low-density non-crystalline InGaZnO4 (mass density 5.24 g/cm³), Ga atom (neighbours O at 1.85, 1.85, 1.86 and 1.93 Å; nearest metal Ga at 3.02 Å; 2.45 Å from the defect) at interstitial H (charge +1; as a hydroxyl; nearest metals Ga at 2.5 Å, Zn at 2.7 Å, In at 2.9 Å, Ga at 3.0 Å and In at 3.0 Å)
functional: r²SCAN
remark: not checked against measurements; a learned potential made the glass; without the cell's charged background, about 0.2 eV higher per unit of positive charge; with the core hole its sign may differ
initial-state Ga 1s core-level binding energy shift relative to the Ga average in the defect-free film: 0.56 eV
initial-state ΔBE(Ga 1s) vs. the same atom without the defect: 0.52 eV